orthorhombic PZT 40/60 (Pmm2) by G0W0 from r²SCAN (with r²SCAN's spin-orbit coupling added) -> calculated G0W0+SOC direct band gap 3.81 eV, calculated offset of the smallest direct gap above the band gap in G0W0 with SOC 0.06 eV
hexagonal gallium monophosphide by G0W0 from r²SCAN (with r²SCAN's spin-orbit coupling added) -> calculated G0W0+SOC direct band gap 2.31 eV, calculated offset of the smallest direct gap above the band gap in G0W0 with SOC 0.00 eV
hexagonal Ba3 O9 Se2 (P63/mmc) by G0W0 from r²SCAN (with r²SCAN's spin-orbit coupling added) -> calculated G0W0+SOC direct band gap 4.81 eV, calculated offset of the smallest direct gap above the band gap in G0W0 with SOC 0.00 eV
orthorhombic Ag1 As2 In3 Se2 (Fmm2) by G0W0 from r²SCAN (with r²SCAN's spin-orbit coupling added) -> calculated G0W0+SOC direct band gap 0.32 eV, calculated offset of the smallest direct gap above the band gap in G0W0 with SOC 0.00 eV
tetragonal lithium aluminum diselenide (I-42d) by G0W0 from r²SCAN (with r²SCAN's spin-orbit coupling added) -> calculated G0W0+SOC direct band gap 4.78 eV, calculated offset of the smallest direct gap above the band gap in G0W0 with SOC 0.00 eV
cubic Au3 Bi4 La3 (I-43d) by G0W0 from r²SCAN (with r²SCAN's spin-orbit coupling added) -> calculated G0W0+SOC direct band gap 0.54 eV, calculated offset of the smallest direct gap above the band gap in G0W0 with SOC 0.08 eV
orthorhombic Ag4 Bi2 O5 (Pnna) by G0W0 from r²SCAN (with r²SCAN's spin-orbit coupling added) -> calculated G0W0+SOC direct band gap 2.73 eV, calculated offset of the smallest direct gap above the band gap in G0W0 with SOC 0.03 eV
monoclinic As2 Ge3 P1 (C2/m) by G0W0 from r²SCAN (with r²SCAN's spin-orbit coupling added) -> calculated G0W0+SOC direct band gap 1.55 eV, calculated offset of the smallest direct gap above the band gap in G0W0 with SOC 0.08 eV